First-principles data

## electron-induced heterolytic cleavage ZrOI2 → ZrI2⁺ + O⁻ in the gas phase
PBE0-D3(BJ)//ωB97X-D3(BJ) results
remark: not checked against measurements
thermochemical threshold at 0 K: 13.02 eV

## the gas-phase dissociative electron attachment e⁻ + WH2F3 → WH2F2⁻ + F
r²SCAN-D4//ωB97X-D3(BJ) results
remark: not checked against measurements; a ground state's spin is unsure
thermochemical threshold at 0 K: 4.06 eV

## GeH3 + H⁻ channel of DEA to gaseous GeH4
PBE0-D3(BJ)//ωB97X-D3(BJ) results
remark: not checked against measurements
thermochemical threshold at 0 K: 2.88 eV

## CrH + H⁻ channel of DEA to gaseous CrH2
ωB97M-V//ωB97X-D3(BJ) results
remark: not checked against measurements
thermochemical threshold at 0 K: 1.38 eV

## gas-phase reaction e + MoCl6 → MoCl5 + Cl⁺ + 2e
PBE0-D3(BJ)//ωB97X-D3(BJ) results
remark: not checked against measurements
thermochemical threshold at 0 K: 14.28 eV

## gas-phase dissociative electron attachment e⁻ + RhCp(CO)(PF3) → RhCp(PF3)⁻ + CO
B2GP-PLYP-D3(BJ)//ωB97X-D3(BJ) results
remark: not checked against measurements
thermochemical threshold at 0 K: 0.81 eV

## gas-phase DEA channel Rh(OAc) + e⁻ → Rh⁻ + OAc
ωB97M-V//ωB97X-D3(BJ) results
remark: not checked against measurements; an atom's spin-orbit lowering may be too small
thermochemical threshold at 0 K: 2.85 eV

## gas-phase dissociative ionization e⁻ + ReO(OMe) → Re(OMe) + O⁺ + 2 e⁻
B2GP-PLYP-D3(BJ)//ωB97X-D3(BJ) results
remark: not checked against measurements
thermochemical threshold at 0 K: 20.89 eV

## gas-phase dissociative ionization e⁻ + SnMeCl2 → SnCl2⁺ + CH3 + 2 e⁻
PBE0-D3(BJ)//ωB97X-D3(BJ) results
remark: not checked against measurements
thermochemical threshold at 0 K: 10.84 eV

## ion-pair production in the gas phase (e + GeCl3(NH2) → NH2⁺ + GeCl3⁻ + e)
CCSD(T)//ωB97X-D3(BJ) results
remark: not checked against measurements
thermochemical threshold at 0 K: 10.93 eV

## SiH3CH2SiH2 + H⁻ channel of DEA to gaseous CH2(SiH3)2, parent molecule: 1,3-disilapropane
PBE0-D3(BJ)//ωB97X-D3(BJ) results
remark: not checked against measurements
thermochemical threshold at 0 K: 3.11 eV

## gas-phase ion-pair formation e⁻ + BMe2Br → BMeBr⁺ + CH3⁻ + e⁻
ωB97M-V//ωB97X-D3(BJ) results
remark: not checked against measurements
thermochemical threshold at 0 K: 10.99 eV

## the gas-phase dissociative electron attachment e⁻ + Sn(vinyl)2 → Sn(vinyl)⁻ + C2H3
PBE0-D3(BJ)//ωB97X-D3(BJ) results
remark: not checked against measurements
thermochemical threshold at 0 K: 1.61 eV

## electron-induced heterolytic cleavage CHF2OCH3 → CHF2OCH2⁺ + H⁻ in the gas phase, parent molecule: difluoromethyl methyl ether
PBE0-D3(BJ)//ωB97X-D3(BJ) results
remark: not checked against measurements
thermochemical threshold at 0 K: 11.35 eV

## gas-phase dissociative ionization e⁻ + c-C4H2F4 → C4HF4⁺ (SMILES FC1(F)[C]=CC1(F)F) (rearranged) + H + 2 e⁻, parent molecule: 3,3,4,4-tetrafluorocyclobutene
PBE0-D3(BJ)//ωB97X-D3(BJ) results
thermochemical threshold at 0 K: 12.44 eV

## the gas-phase dissociative electron attachment e⁻ + SiOF → SiO + F⁻
PBE0-D3(BJ)//ωB97X-D3(BJ) results
remark: not checked against measurements
thermochemical threshold at 0 K: 0.44 eV